K$_2$Na$_2$HgAs$_2$ (space group R$\bar{3}$m) by PET-MAD-S 1.6 (machine-learned potential) (remark: without LO-TO splitting) → highest Γ-point phonon frequency 239 1/cm
Rh3CoGa2 (space group P-3m1) by r²SCAN (remark: without LO-TO splitting) → highest Γ-point phonon frequency 235 1/cm
YRu2GeP (space group I4mm) by PET-OMat-S (machine-learned potential) (remark: without LO-TO splitting) → highest Γ-point phonon frequency 358 1/cm
MgBeGe$_2$P$_4$ (space group I$\bar{4}$), -1% biaxial strain in the (110) plane by PET-OMAD-S (machine-learned potential) (remark: without LO-TO splitting) → highest Γ-point phonon frequency 547 1/cm